Q: What does LAK on r2SCAN geometries give for the O atom (of those within 4 Å) whose 1s level changes most at an O vacancy holding one H (charge +1) in amorphous In-Ga oxide (In:Ga = 2:1) (remark: such values missed their lab check; a learned potential made the glass; some sites aren't minima in HSE06; some sites include a lasting rearrangement of the glass)?
A: The size of the quadrupole coupling C_Q of ¹⁷O (mean over the 8 sites where it's bonded to 3 In and 1 Ga) is 2.54 MHz and the size of the quadrupole coupling C_Q of ¹⁷O (mean over the 3 sites where it's bonded to 4 In) is 2.43 MHz.